Relaxed structures from a DFT study of the reaction AsH3(g) + CH3* → AsH2* + CH4(g) (exchange with a surface group; the molecule's H atom bonds to the surface group's C atom, and the rest of the molecule stays on the surface) at a surface Al atom on otherwise clean AlSb(110)

They can include metastable forms and reference structures, such as a clean host or a free molecule. Learned potentials proposed many of the starting structures, and made any amorphous part.

A slab (Al30CH16Sb30), relaxed in r2SCAN+rVV10 with the first 24 atoms held:
77
Lattice="13.0637 0 0 0 12.3166 0 0 0 27.5" pbc="T T F"
H 2.177 3.626 6
H 6.532 3.626 6
H 10.886 3.626 6
H 2.177 9.784 6
H 6.532 9.784 6
H 10.886 9.784 6
H 0 0.912 6.114
H 4.355 0.912 6.114
H 8.709 0.912 6.114
H 0 7.071 6.114
H 4.355 7.071 6.114
H 8.709 7.071 6.114
Al 0 0 7.404
Al 4.355 0 7.404
Al 8.709 0 7.404
Sb 2.177 4.619 7.404
Sb 6.532 4.619 7.404
Sb 10.886 4.619 7.404
Al 0 6.158 7.404
Al 4.355 6.158 7.404
Al 8.709 6.158 7.404
Sb 2.177 10.777 7.404
Sb 6.532 10.777 7.404
Sb 10.886 10.777 7.404
Al 2.18 2.992 9.53
Al 6.531 3.006 9.549
Al 10.885 3 9.549
Al 6.53 9.158 9.546
Al 10.882 9.158 9.544
Sb 0 1.459 9.611
Sb 4.358 1.46 9.609
Sb 8.706 1.468 9.601
Sb 0.003 7.63 9.601
Sb 4.358 7.615 9.618
Sb 8.708 7.619 9.609
Al 2.187 9.161 9.551
Sb 2.185 4.542 11.71
Al 13.057 6.072 11.741
Sb 10.875 10.682 11.75
Sb 6.534 4.522 11.756
Sb 10.881 4.526 11.756
Al 4.373 6.085 11.789
Al 8.702 6.079 11.768
Sb 2.184 10.665 11.772
Sb 6.542 10.671 11.758
Al 0.002 12.212 11.753
Al 4.363 12.216 11.753
Al 8.705 12.241 11.75
Sb 4.395 1.48 13.919
Sb 8.703 1.504 13.911
Sb 13.054 1.479 13.917
Al 2.195 2.965 13.863
Sb 13.058 7.681 13.886
Al 10.886 3.043 14.006
Al 6.541 3.087 14.032
Sb 4.369 7.573 13.987
Sb 8.695 7.628 13.951
Al 2.235 9.173 14.026
Al 6.5 9.178 14.007
Al 10.859 9.2 13.999
Al 8.656 5.586 15.634
Al 12.871 5.69 15.569
Al 0.002 11.753 15.574
Al 4.362 11.759 15.585
Al 8.711 11.783 15.571
Sb 2.224 4.656 15.949
Al 4.562 6.114 16.244
Sb 10.882 10.494 16.35
Sb 6.522 4.296 16.392
Sb 10.84 4.295 16.396
Sb 2.178 10.498 16.363
Sb 6.545 10.498 16.351
H 1.982 3.568 17.236
C 4.375 7.153 17.892
H 3.487 7.79 17.877
H 5.244 7.798 18.049
H 4.3 6.485 18.756

A slab (Al30AsCH19Sb30), relaxed in r2SCAN+rVV10 with the first 24 atoms held:
81
Lattice="13.0637 0 0 0 12.3166 0 0 0 27.5" pbc="T T F"
H 2.177 3.626 6
H 6.532 3.626 6
H 10.886 3.626 6
H 2.177 9.784 6
H 6.532 9.784 6
H 10.886 9.784 6
H 0 0.912 6.114
H 4.355 0.912 6.114
H 8.709 0.912 6.114
H 0 7.071 6.114
H 4.355 7.071 6.114
H 8.709 7.071 6.114
Al 0 0 7.404
Al 4.355 0 7.404
Al 8.709 0 7.404
Sb 2.177 4.619 7.404
Sb 6.532 4.619 7.404
Sb 10.886 4.619 7.404
Al 0 6.158 7.404
Al 4.355 6.158 7.404
Al 8.709 6.158 7.404
Sb 2.177 10.777 7.404
Sb 6.532 10.777 7.404
Sb 10.886 10.777 7.404
Al 2.179 2.993 9.531
Al 2.183 9.157 9.549
Al 6.528 9.155 9.544
Al 10.884 9.156 9.543
Sb 4.358 1.46 9.608
Sb 8.707 1.468 9.602
Sb 13.061 1.462 9.608
Al 6.531 3.007 9.551
Al 10.885 3.005 9.552
Sb 0 7.624 9.605
Sb 4.355 7.613 9.619
Sb 8.708 7.62 9.61
Sb 2.185 4.542 11.711
Sb 10.872 10.678 11.748
Al 4.362 12.213 11.748
Al 8.7 12.233 11.746
Al 13.059 12.213 11.747
Sb 6.534 4.526 11.757
Sb 10.88 4.529 11.761
Al 4.37 6.086 11.792
Al 8.704 6.082 11.77
Al 13.057 6.072 11.751
Sb 2.178 10.669 11.768
Sb 6.538 10.666 11.757
Sb 4.391 1.486 13.906
Sb 8.696 1.495 13.903
Sb 13.04 1.49 13.902
Al 2.185 2.966 13.864
Sb 13.062 7.653 13.897
Al 10.867 3.048 14.008
Al 6.54 3.087 14.03
Sb 4.366 7.582 13.986
Sb 8.7 7.62 13.964
Al 2.218 9.169 14.016
Al 6.507 9.172 14.003
Al 10.876 9.185 13.988
Al 8.663 5.569 15.647
Al 0.004 11.774 15.558
Al 4.391 11.776 15.575
Al 8.703 11.781 15.568
Al 12.884 5.852 15.821
Sb 2.218 4.651 15.935
Al 4.538 6.101 16.23
Sb 2.192 10.54 16.34
Sb 10.89 10.506 16.334
Sb 6.512 4.298 16.39
Sb 10.845 4.282 16.38
Sb 6.548 10.487 16.359
H 2.051 3.587 17.258
H 3.522 7.875 17.809
C 4.343 7.155 17.876
As 0 7.226 17.99
H 5.253 7.724 18.087
H 0.928 8.411 18.062
H 11.826 7.83 18.583
H 4.157 6.501 18.734
H 0.48 6.444 19.181

A slab (Al30AsCH19Sb30), relaxed in r2SCAN+rVV10 with the first 24 atoms held:
81
Lattice="13.0637 0 0 0 12.3166 0 0 0 27.5" pbc="T T F"
H 2.177 3.626 6
H 6.532 3.626 6
H 10.886 3.626 6
H 2.177 9.784 6
H 6.532 9.784 6
H 10.886 9.784 6
H 0 0.912 6.114
H 4.355 0.912 6.114
H 8.709 0.912 6.114
H 0 7.071 6.114
H 4.355 7.071 6.114
H 8.709 7.071 6.114
Al 0 0 7.404
Al 4.355 0 7.404
Al 8.709 0 7.404
Sb 2.177 4.619 7.404
Sb 6.532 4.619 7.404
Sb 10.886 4.619 7.404
Al 0 6.158 7.404
Al 4.355 6.158 7.404
Al 8.709 6.158 7.404
Sb 2.177 10.777 7.404
Sb 6.532 10.777 7.404
Sb 10.886 10.777 7.404
Al 2.178 2.992 9.53
Al 2.185 9.158 9.549
Al 6.533 9.156 9.544
Al 10.879 9.158 9.544
Sb 4.356 1.459 9.609
Sb 8.706 1.469 9.602
Sb 13.062 1.459 9.609
Al 6.529 3.006 9.551
Al 10.886 3.003 9.552
Sb 0 7.629 9.602
Sb 4.358 7.615 9.618
Sb 8.709 7.615 9.611
Sb 2.186 4.545 11.707
Al 13.057 6.075 11.746
Sb 10.871 10.681 11.75
Al 4.358 12.207 11.746
Al 13.06 12.212 11.75
Sb 6.532 4.522 11.757
Sb 10.884 4.529 11.76
Al 4.374 6.087 11.79
Al 8.702 6.076 11.77
Sb 2.175 10.661 11.771
Sb 6.54 10.671 11.755
Al 8.703 12.243 11.753
Sb 4.396 1.469 13.908
Sb 8.699 1.519 13.906
Sb 13.05 1.486 13.908
Al 2.198 2.958 13.852
Sb 8.692 7.603 13.948
Sb 13.052 7.673 13.902
Al 6.528 3.092 14.035
Al 10.884 3.056 14.013
Sb 4.369 7.573 13.99
Al 2.231 9.166 14.025
Al 6.515 9.167 13.994
Al 10.843 9.188 13.99
Al 12.865 5.676 15.588
Al 0.026 11.765 15.563
Al 4.359 11.757 15.578
Al 8.719 11.797 15.557
Sb 2.223 4.642 15.944
Al 8.643 5.747 15.863
Al 4.553 6.1 16.243
Sb 6.556 10.51 16.335
Sb 10.896 10.519 16.33
Sb 6.506 4.288 16.38
Sb 10.83 4.29 16.4
Sb 2.184 10.492 16.37
H 1.993 3.545 17.227
C 4.345 7.183 17.868
H 3.377 7.69 17.896
H 5.111 7.963 17.925
As 8.653 7.147 18.03
H 9.679 8.22 18.277
H 7.425 7.891 18.468
H 4.428 6.561 18.764
H 8.874 6.31 19.258

A slab (Al30AsCH19Sb30), relaxed in r2SCAN+rVV10 with the first 24 atoms held:
81
Lattice="13.0637 0 0 0 12.3166 0 0 0 27.5" pbc="T T F"
H 2.177 3.626 6
H 6.532 3.626 6
H 10.886 3.626 6
H 2.177 9.784 6
H 6.532 9.784 6
H 10.886 9.784 6
H 0 0.912 6.114
H 4.355 0.912 6.114
H 8.709 0.912 6.114
H 0 7.071 6.114
H 4.355 7.071 6.114
H 8.709 7.071 6.114
Al 0 0 7.404
Al 4.355 0 7.404
Al 8.709 0 7.404
Sb 2.177 4.619 7.404
Sb 6.532 4.619 7.404
Sb 10.886 4.619 7.404
Al 0 6.158 7.404
Al 4.355 6.158 7.404
Al 8.709 6.158 7.404
Sb 2.177 10.777 7.404
Sb 6.532 10.777 7.404
Sb 10.886 10.777 7.404
Al 2.178 2.994 9.531
Al 6.529 3.005 9.548
Al 2.186 9.157 9.548
Al 6.533 9.156 9.546
Al 10.879 9.158 9.544
Sb -0.001 1.459 9.61
Sb 4.356 1.458 9.609
Sb 8.707 1.469 9.6
Al 10.887 3.003 9.553
Sb 0 7.63 9.601
Sb 4.357 7.615 9.618
Sb 8.709 7.616 9.611
Sb 2.18 4.549 11.708
Al 13.052 6.078 11.746
Sb 10.875 10.681 11.749
Al 4.36 12.209 11.748
Al 8.706 12.241 11.748
Sb 6.527 4.525 11.75
Sb 10.881 4.53 11.761
Al 4.37 6.089 11.792
Al 8.699 6.077 11.771
Sb 2.182 10.658 11.771
Sb 6.542 10.669 11.759
Al 0.003 12.209 11.751
Sb 4.389 1.48 13.903
Sb 8.7 1.524 13.894
Sb 13.052 1.479 13.912
Al 2.193 2.966 13.857
Sb 13.05 7.68 13.9
Al 6.531 3.094 14.024
Al 10.891 3.052 14.011
Sb 4.376 7.566 13.998
Sb 8.694 7.599 13.954
Al 2.235 9.161 14.023
Al 6.515 9.168 14.001
Al 10.837 9.192 13.99
Al 12.884 5.687 15.591
Al -0.001 11.755 15.568
Al 4.325 11.771 15.574
Al 8.694 11.817 15.557
Al 8.68 5.737 15.868
Sb 2.24 4.651 15.951
Al 4.589 6.086 16.247
Sb 6.525 10.536 16.329
Sb 10.861 10.518 16.333
Sb 6.54 4.272 16.376
Sb 10.861 4.279 16.399
Sb 2.163 10.485 16.367
H 1.995 3.553 17.231
C 4.418 7.163 17.88
H 3.51 7.771 17.88
As 8.719 7.189 18.002
H 5.262 7.852 17.986
H 7.796 8.373 18.122
H 9.99 7.836 18.471
H 4.397 6.52 18.765
H 8.348 6.452 19.257

A slab (Al30AsH15Sb30), relaxed in r2SCAN+rVV10 with the first 24 atoms held:
76
Lattice="13.0637 0 0 0 12.3166 0 0 0 27.5" pbc="T T F"
H 2.177 3.626 6
H 6.532 3.626 6
H 10.886 3.626 6
H 2.177 9.784 6
H 6.532 9.784 6
H 10.886 9.784 6
H 0 0.912 6.114
H 4.355 0.912 6.114
H 8.709 0.912 6.114
H 0 7.071 6.114
H 4.355 7.071 6.114
H 8.709 7.071 6.114
Al 0 0 7.404
Al 4.355 0 7.404
Al 8.709 0 7.404
Sb 2.177 4.619 7.404
Sb 6.532 4.619 7.404
Sb 10.886 4.619 7.404
Al 0 6.158 7.404
Al 4.355 6.158 7.404
Al 8.709 6.158 7.404
Sb 2.177 10.777 7.404
Sb 6.532 10.777 7.404
Sb 10.886 10.777 7.404
Al 2.184 2.987 9.526
Al 6.523 2.997 9.545
Al 10.89 2.992 9.542
Sb 4.355 1.448 9.618
Sb 0.003 1.456 9.615
Sb 8.707 1.472 9.603
Sb 4.358 7.631 9.601
Sb 8.71 7.617 9.607
Sb 13.06 7.628 9.601
Al 2.177 9.166 9.555
Al 6.539 9.166 9.551
Al 10.88 9.164 9.551
Sb 2.182 4.53 11.714
Al 4.369 6.07 11.74
Al 13.049 6.055 11.73
Sb 6.546 10.693 11.746
Sb 6.535 4.511 11.761
Sb 10.88 4.501 11.761
Al 8.709 6.062 11.753
Sb 2.182 10.677 11.765
Sb 10.871 10.697 11.751
Al 0.001 12.222 11.772
Al 4.362 12.227 11.785
Al 8.705 12.263 11.766
Al 2.224 2.897 13.835
Sb 13.055 7.694 13.846
Sb 4.373 7.708 13.859
Sb 8.695 7.651 13.902
Sb 4.381 1.374 13.994
Sb 13.054 1.447 13.97
Sb 8.694 1.481 13.97
Al 6.484 3.012 14.003
Al 10.884 3.013 14.011
Al 10.859 9.22 13.999
Al 6.554 9.269 14.031
Al 2.178 9.252 14.058
Al 8.706 5.636 15.579
Al 4.596 5.754 15.567
Al 12.829 5.753 15.557
Al 0.038 11.696 15.636
Al 8.668 11.724 15.634
Sb 2.174 4.654 15.911
Al 4.354 12.107 16.184
Sb 6.578 4.297 16.4
Sb 10.842 4.304 16.401
Sb 2.209 10.466 16.396
Sb 6.5 10.479 16.379
Sb 10.878 10.471 16.357
H 2.171 3.619 17.254
As 4.175 1.335 18.102
H 5.671 1.378 18.352
H 3.985 0.176 19.067

A slab (Al30AsCH19Sb30), relaxed in r2SCAN+rVV10 with the first 24 atoms held:
81
Lattice="13.0637 0 0 0 12.3166 0 0 0 25" pbc="T T F"
H 2.177 3.626 6
H 6.532 3.626 6
H 10.886 3.626 6
H 2.177 9.784 6
H 6.532 9.784 6
H 10.886 9.784 6
H 0 0.912 6.114
H 4.355 0.912 6.114
H 8.709 0.912 6.114
H 0 7.071 6.114
H 4.355 7.071 6.114
H 8.709 7.071 6.114
Al 0 0 7.404
Al 4.355 0 7.404
Al 8.709 0 7.404
Sb 2.177 4.619 7.404
Sb 6.532 4.619 7.404
Sb 10.886 4.619 7.404
Al 0 6.158 7.404
Al 4.355 6.158 7.404
Al 8.709 6.158 7.404
Sb 2.177 10.777 7.404
Sb 6.532 10.777 7.404
Sb 10.886 10.777 7.404
Al 2.178 2.993 9.53
Al 2.185 9.158 9.549
Al 6.533 9.156 9.544
Al 10.879 9.158 9.544
Sb 4.356 1.458 9.609
Sb 8.706 1.469 9.602
Sb 13.062 1.46 9.609
Al 6.528 3.006 9.551
Al 10.886 3.002 9.551
Sb 0 7.629 9.602
Sb 4.357 7.615 9.618
Sb 8.708 7.615 9.61
Sb 2.187 4.545 11.707
Al 13.058 6.075 11.746
Sb 10.87 10.681 11.749
Al 4.357 12.208 11.747
Al 13.06 12.211 11.749
Sb 6.532 4.523 11.757
Sb 10.885 4.528 11.759
Al 4.374 6.087 11.79
Al 8.703 6.076 11.769
Sb 2.175 10.661 11.772
Sb 6.54 10.671 11.755
Al 8.703 12.244 11.753
Sb 4.396 1.471 13.907
Sb 8.698 1.518 13.907
Sb 13.049 1.486 13.907
Al 2.198 2.957 13.852
Sb 8.692 7.603 13.947
Sb 13.051 7.673 13.903
Al 6.528 3.094 14.036
Al 10.882 3.055 14.012
Sb 4.367 7.574 13.989
Al 2.229 9.167 14.026
Al 6.514 9.167 13.994
Al 10.842 9.188 13.989
Al 12.862 5.674 15.587
Al 0.027 11.766 15.562
Al 4.36 11.758 15.577
Al 8.721 11.794 15.557
Sb 2.221 4.642 15.943
Al 8.642 5.748 15.862
Al 4.551 6.102 16.242
Sb 6.556 10.509 16.333
Sb 10.898 10.518 16.328
Sb 6.504 4.291 16.381
Sb 10.828 4.288 16.399
Sb 2.185 10.495 16.37
H 1.993 3.544 17.225
C 4.342 7.184 17.867
H 3.377 7.698 17.89
H 5.114 7.957 17.929
As 8.661 7.149 18.029
H 9.7 8.208 18.277
H 7.442 7.911 18.461
H 4.416 6.559 18.762
H 8.866 6.311 19.259

A slab (Al30AsCH19Sb30), relaxed in r2SCAN+rVV10 with the first 24 atoms held:
81
Lattice="13.0637 0 0 0 12.3166 0 0 0 25" pbc="T T F"
H 2.177 3.626 6
H 6.532 3.626 6
H 10.886 3.626 6
H 2.177 9.784 6
H 6.532 9.784 6
H 10.886 9.784 6
H 0 0.912 6.114
H 4.355 0.912 6.114
H 8.709 0.912 6.114
H 0 7.071 6.114
H 4.355 7.071 6.114
H 8.709 7.071 6.114
Al 0 0 7.404
Al 4.355 0 7.404
Al 8.709 0 7.404
Sb 2.177 4.619 7.404
Sb 6.532 4.619 7.404
Sb 10.886 4.619 7.404
Al 0 6.158 7.404
Al 4.355 6.158 7.404
Al 8.709 6.158 7.404
Sb 2.177 10.777 7.404
Sb 6.532 10.777 7.404
Sb 10.886 10.777 7.404
Al 2.178 2.993 9.531
Al 2.186 9.158 9.549
Al 6.533 9.156 9.545
Al 10.879 9.158 9.543
Sb 4.355 1.458 9.609
Sb 8.706 1.469 9.601
Sb 13.062 1.459 9.609
Al 6.528 3.006 9.55
Al 10.886 3.003 9.552
Sb 0 7.63 9.602
Sb 4.358 7.615 9.619
Sb 8.709 7.616 9.61
Sb 2.183 4.547 11.708
Al 13.055 6.077 11.746
Sb 10.873 10.681 11.748
Al 0.001 12.21 11.749
Al 4.359 12.209 11.748
Al 8.704 12.241 11.75
Sb 6.531 4.525 11.753
Sb 10.883 4.529 11.76
Al 4.372 6.088 11.792
Al 8.701 6.077 11.769
Sb 2.179 10.659 11.773
Sb 6.541 10.669 11.758
Sb 4.394 1.484 13.901
Sb 8.699 1.519 13.901
Sb 13.05 1.479 13.91
Al 2.193 2.964 13.855
Sb 13.05 7.673 13.904
Al 10.887 3.049 14.008
Al 6.534 3.099 14.032
Sb 4.37 7.572 13.994
Sb 8.694 7.598 13.952
Al 2.23 9.165 14.028
Al 6.515 9.167 13.999
Al 10.84 9.187 13.986
Al 12.873 5.674 15.589
Al 0.005 11.757 15.567
Al 4.336 11.777 15.57
Al 8.706 11.801 15.553
Sb 2.234 4.649 15.949
Al 8.675 5.74 15.869
Al 4.574 6.099 16.244
Sb 6.53 10.534 16.326
Sb 10.873 10.508 16.331
Sb 6.527 4.289 16.378
Sb 10.849 4.271 16.398
Sb 2.173 10.499 16.369
H 1.999 3.548 17.229
C 4.403 7.173 17.878
H 3.485 7.766 17.888
As 8.712 7.194 18.002
H 5.238 7.876 17.971
H 7.802 8.389 18.106
H 9.984 7.823 18.493
H 4.405 6.532 18.764
H 8.309 6.463 19.252

A slab (Al30AsCH19Sb30), relaxed in r2SCAN+rVV10 with the first 24 atoms held:
81
Lattice="13.0637 0 0 0 12.3166 0 0 0 25" pbc="T T F"
H 2.177 3.626 6
H 6.532 3.626 6
H 10.886 3.626 6
H 2.177 9.784 6
H 6.532 9.784 6
H 10.886 9.784 6
H 0 0.912 6.114
H 4.355 0.912 6.114
H 8.709 0.912 6.114
H 0 7.071 6.114
H 4.355 7.071 6.114
H 8.709 7.071 6.114
Al 0 0 7.404
Al 4.355 0 7.404
Al 8.709 0 7.404
Sb 2.177 4.619 7.404
Sb 6.532 4.619 7.404
Sb 10.886 4.619 7.404
Al 0 6.158 7.404
Al 4.355 6.158 7.404
Al 8.709 6.158 7.404
Sb 2.177 10.777 7.404
Sb 6.532 10.777 7.404
Sb 10.886 10.777 7.404
Al 2.179 2.993 9.531
Al 2.183 9.157 9.549
Al 6.528 9.155 9.544
Al 10.884 9.156 9.543
Sb 4.358 1.46 9.608
Sb 8.707 1.468 9.602
Sb 13.061 1.462 9.608
Al 6.531 3.007 9.551
Al 10.885 3.005 9.552
Sb 0 7.624 9.605
Sb 4.355 7.613 9.619
Sb 8.708 7.62 9.61
Sb 2.184 4.542 11.71
Sb 10.871 10.678 11.748
Al 4.362 12.213 11.748
Al 8.7 12.233 11.746
Al 13.059 12.213 11.747
Sb 6.534 4.526 11.757
Sb 10.88 4.529 11.761
Al 4.37 6.086 11.792
Al 8.704 6.082 11.77
Al 13.057 6.072 11.751
Sb 2.178 10.669 11.768
Sb 6.538 10.666 11.757
Sb 4.391 1.486 13.906
Sb 8.696 1.495 13.903
Sb 13.04 1.49 13.902
Al 2.185 2.966 13.864
Sb 13.062 7.653 13.897
Al 10.867 3.048 14.008
Al 6.54 3.087 14.03
Sb 4.365 7.582 13.986
Sb 8.7 7.62 13.964
Al 2.218 9.169 14.016
Al 6.507 9.172 14.003
Al 10.876 9.185 13.988
Al 8.663 5.569 15.647
Al 0.003 11.774 15.558
Al 4.391 11.776 15.574
Al 8.703 11.781 15.568
Al 12.884 5.852 15.821
Sb 2.218 4.651 15.935
Al 4.537 6.101 16.23
Sb 2.191 10.54 16.34
Sb 10.89 10.506 16.334
Sb 6.512 4.298 16.39
Sb 10.845 4.282 16.38
Sb 6.548 10.487 16.359
H 2.051 3.587 17.258
H 3.521 7.875 17.808
C 4.342 7.155 17.876
As 0 7.226 17.99
H 5.252 7.725 18.086
H 0.928 8.411 18.062
H 11.826 7.83 18.583
H 4.157 6.501 18.733
H 0.48 6.444 19.181

A slab (Al30AsCH19Sb30), relaxed in r2SCAN+rVV10 with the first 24 atoms held:
81
Lattice="13.0637 0 0 0 12.3166 0 0 0 25" pbc="T T F"
H 2.177 3.626 6
H 6.532 3.626 6
H 10.886 3.626 6
H 2.177 9.784 6
H 6.532 9.784 6
H 10.886 9.784 6
H 0 0.912 6.114
H 4.355 0.912 6.114
H 8.709 0.912 6.114
H 0 7.071 6.114
H 4.355 7.071 6.114
H 8.709 7.071 6.114
Al 0 0 7.404
Al 4.355 0 7.404
Al 8.709 0 7.404
Sb 2.177 4.619 7.404
Sb 6.532 4.619 7.404
Sb 10.886 4.619 7.404
Al 0 6.158 7.404
Al 4.355 6.158 7.404
Al 8.709 6.158 7.404
Sb 2.177 10.777 7.404
Sb 6.532 10.777 7.404
Sb 10.886 10.777 7.404
Al 2.178 2.992 9.53
Al 2.185 9.158 9.549
Al 6.533 9.156 9.544
Al 10.879 9.158 9.544
Sb 4.356 1.459 9.608
Sb 8.706 1.469 9.602
Sb 13.062 1.459 9.609
Al 6.529 3.006 9.551
Al 10.886 3.003 9.552
Sb 0 7.629 9.602
Sb 4.358 7.615 9.618
Sb 8.709 7.615 9.611
Sb 2.186 4.545 11.707
Al 13.057 6.075 11.746
Sb 10.87 10.681 11.75
Al 4.358 12.207 11.746
Al 13.06 12.212 11.75
Sb 6.532 4.522 11.757
Sb 10.884 4.529 11.76
Al 4.374 6.087 11.79
Al 8.702 6.076 11.769
Sb 2.175 10.661 11.771
Sb 6.54 10.671 11.755
Al 8.702 12.243 11.753
Sb 4.395 1.469 13.908
Sb 8.698 1.519 13.906
Sb 13.049 1.486 13.908
Al 2.198 2.958 13.852
Sb 8.692 7.603 13.948
Sb 13.051 7.674 13.902
Al 6.528 3.092 14.035
Al 10.883 3.056 14.013
Sb 4.369 7.573 13.99
Al 2.231 9.166 14.025
Al 6.514 9.167 13.994
Al 10.843 9.188 13.99
Al 12.864 5.676 15.588
Al 0.026 11.765 15.563
Al 4.359 11.757 15.578
Al 8.719 11.797 15.557
Sb 2.222 4.642 15.944
Al 8.642 5.747 15.863
Al 4.552 6.1 16.243
Sb 6.556 10.51 16.334
Sb 10.896 10.519 16.329
Sb 6.506 4.288 16.38
Sb 10.829 4.29 16.4
Sb 2.183 10.492 16.37
H 1.992 3.545 17.227
C 4.344 7.184 17.867
H 3.375 7.691 17.893
H 5.11 7.964 17.923
As 8.652 7.148 18.029
H 9.678 8.221 18.276
H 7.424 7.891 18.467
H 4.426 6.562 18.763
H 8.873 6.311 19.258

A slab (Al30AsCH19Sb30), relaxed in r2SCAN+rVV10 with the first 24 atoms held:
81
Lattice="13.0637 0 0 0 12.3166 0 0 0 25" pbc="T T F"
H 2.177 3.626 6
H 6.532 3.626 6
H 10.886 3.626 6
H 2.177 9.784 6
H 6.532 9.784 6
H 10.886 9.784 6
H 0 0.912 6.114
H 4.355 0.912 6.114
H 8.709 0.912 6.114
H 0 7.071 6.114
H 4.355 7.071 6.114
H 8.709 7.071 6.114
Al 0 0 7.404
Al 4.355 0 7.404
Al 8.709 0 7.404
Sb 2.177 4.619 7.404
Sb 6.532 4.619 7.404
Sb 10.886 4.619 7.404
Al 0 6.158 7.404
Al 4.355 6.158 7.404
Al 8.709 6.158 7.404
Sb 2.177 10.777 7.404
Sb 6.532 10.777 7.404
Sb 10.886 10.777 7.404
Al 2.178 2.994 9.531
Al 6.529 3.005 9.548
Al 2.186 9.157 9.548
Al 6.533 9.156 9.545
Al 10.879 9.158 9.544
Sb -0.001 1.459 9.61
Sb 4.356 1.458 9.609
Sb 8.707 1.469 9.6
Al 10.887 3.003 9.553
Sb 0 7.63 9.601
Sb 4.358 7.615 9.618
Sb 8.709 7.616 9.611
Sb 2.181 4.549 11.708
Sb 6.528 4.525 11.75
Al 13.052 6.078 11.746
Sb 10.875 10.681 11.749
Al 4.361 12.209 11.748
Al 8.706 12.241 11.748
Sb 10.881 4.53 11.761
Al 4.37 6.089 11.792
Al 8.699 6.077 11.771
Sb 2.182 10.658 11.771
Sb 6.543 10.669 11.759
Al 0.003 12.209 11.751
Sb 4.389 1.48 13.903
Sb 8.701 1.524 13.894
Sb 13.053 1.478 13.912
Al 2.193 2.967 13.857
Sb 13.051 7.68 13.9
Al 6.532 3.094 14.024
Al 10.892 3.052 14.011
Sb 4.376 7.566 13.997
Sb 8.694 7.599 13.954
Al 2.236 9.161 14.023
Al 6.516 9.168 14.001
Al 10.838 9.192 13.99
Al 12.884 5.687 15.591
Al -0.001 11.755 15.568
Al 4.325 11.771 15.573
Al 8.694 11.817 15.556
Al 8.681 5.738 15.869
Sb 2.241 4.652 15.951
Al 4.591 6.087 16.247
Sb 6.525 10.537 16.328
Sb 10.861 10.517 16.333
Sb 6.541 4.272 16.376
Sb 10.861 4.279 16.399
Sb 2.163 10.485 16.367
H 1.996 3.553 17.231
C 4.423 7.165 17.879
H 3.514 7.771 17.883
As 8.718 7.192 18.002
H 5.267 7.855 17.98
H 7.813 8.391 18.111
H 9.995 7.817 18.486
H 4.408 6.522 18.765
H 8.321 6.462 19.254

A slab (Al30AsH15Sb30), relaxed in r2SCAN+rVV10 with the first 24 atoms held:
76
Lattice="13.0637 0 0 0 12.3166 0 0 0 25" pbc="T T F"
H 2.177 3.626 6
H 6.532 3.626 6
H 10.886 3.626 6
H 2.177 9.784 6
H 6.532 9.784 6
H 10.886 9.784 6
H 0 0.912 6.114
H 4.355 0.912 6.114
H 8.709 0.912 6.114
H 0 7.071 6.114
H 4.355 7.071 6.114
H 8.709 7.071 6.114
Al 0 0 7.404
Al 4.355 0 7.404
Al 8.709 0 7.404
Sb 2.177 4.619 7.404
Sb 6.532 4.619 7.404
Sb 10.886 4.619 7.404
Al 0 6.158 7.404
Al 4.355 6.158 7.404
Al 8.709 6.158 7.404
Sb 2.177 10.777 7.404
Sb 6.532 10.777 7.404
Sb 10.886 10.777 7.404
Al 2.178 2.993 9.53
Al 6.534 3.001 9.549
Al 10.89 3.003 9.547
Al 6.537 9.159 9.545
Al 10.889 9.158 9.546
Sb 0.002 1.459 9.61
Sb 4.357 1.459 9.611
Sb 8.712 1.469 9.6
Sb 0 7.616 9.616
Sb 4.354 7.629 9.601
Sb 8.71 7.62 9.609
Al 2.169 9.16 9.551
Sb 2.174 4.542 11.713
Al 4.367 6.072 11.742
Sb 6.545 10.683 11.749
Al 8.714 12.241 11.749
Sb 6.543 4.525 11.759
Sb 10.887 4.52 11.751
Al 8.72 6.078 11.766
Al 13.049 6.081 11.782
Sb 2.176 10.664 11.773
Sb 10.88 10.674 11.756
Al 4.355 12.215 11.756
Al 13.06 12.217 11.755
Sb 4.366 1.483 13.921
Sb 8.717 1.496 13.915
Sb 13.028 1.476 13.925
Al 2.16 2.966 13.867
Sb 8.728 7.629 13.947
Sb 4.364 7.682 13.886
Al 6.536 3.042 14.009
Al 10.876 3.08 14.025
Sb 13.051 7.581 13.971
Al 2.126 9.177 14.031
Al 6.564 9.202 13.999
Al 10.919 9.184 14.006
Al 8.759 5.588 15.629
Al 4.55 5.703 15.58
Al 0.01 11.751 15.588
Al 4.357 11.751 15.57
Al 8.72 11.773 15.576
Sb 2.125 4.674 15.945
Al 12.846 6.106 16.207
Sb 6.542 10.493 16.349
Sb 6.579 4.296 16.398
Sb 10.891 4.292 16.388
Sb 2.189 10.487 16.373
Sb 10.888 10.489 16.357
H 2.335 3.603 17.252
As 0.089 7.417 18.266
H 11.646 7.471 18.466
H 0.169 6.102 19.035
